Simulation summary

[r2SCAN meta-GGA] amorphous In-Ga-Zn oxide (In:Ga:Zn = 5:1:6), O atom (bonded to 2 In and 2 Zn; 2.70 Å from the defect) at an O vacancy holding one H (charge +1; as H on metal; the missing O was bonded to 2 In and 2 Zn; nearest metals Zn at 1.9 Å, In at 2.0 Å, In at 2.2 Å, Zn at 2.4 Å and Zn at 3.0 Å) (remark: not checked against measurements; a learned potential made the glass; without the cell's charged background, about 0.2 eV higher per unit of positive charge; with the core hole its sign may differ): O 1s XPS binding energy shift (initial-state approximation) referenced to the mean of all O sites in the defect-free film = 0.84 eV, initial-state O 1s core-level binding energy shift relative to the same atom in the defect-free structure = 0.15 eV
[ωB97M-V/C-PCM//B3LYP-D4] H3PO4-assisted aqueous reaction of H2O with the ring cluster Si(NH2)2NH(SiH2NH)2 (a model of silicon nitride) that breaks the Si–N bond of Si(NH2)2-NH, 3 additional explicit water molecules, 1 M etchant, associative mechanism (remark: this method missed its lab check): free energy of the pre-reaction complex with respect to the isolated reactants at 25 °C = -9.5 kJ/mol, relative Gibbs energy of TS1 (Si-O formation, 25 °C, separated reactants taken as zero) = 44.0 kJ/mol, Gibbs free energy of the first intermediate (adduct) relative to the separated reactants at 25 °C = 23.5 kJ/mol, Gibbs free energy of the second intermediate (adduct) relative to the separated reactants at 25 °C = -17.5 kJ/mol, G_rel of the 3rd TS (H transfer, T = 25 °C, zero at separated reactants) = 13.8 kJ/mol, relative Gibbs energy of intermediate 3 (adduct, 25 °C, separated reactants = 0) = -4.6 kJ/mol
[CCSD(T)//ωB97X-D3(BJ)] polar dissociation of an isolated Al(NCO)3 molecule to Al(NCO)2⁺ and NCO⁻ by electron impact (remark: not checked against measurements): thermodynamic energy threshold E_thr at 0 K = 9.37 eV
[scalar-relativistic r2SCAN] thallium–lead neutral-atom pair in isolation, most stable electronic state found, plus sign indicates excess positive charge on the Pb side: electric dipole moment μ(r = 1 Å) = -0.35 D, electric dipole moment μ(r = 1.1 Å) = 0.32 D, electric dipole moment μ(r = 1.2 Å) = 0.23 D, electric dipole moment μ(r = 1.3 Å) = 0.18 D, electric dipole moment μ(r = 1.4 Å) = 0.04 D, electric dipole moment μ(r = 1.5 Å) = -0.09 D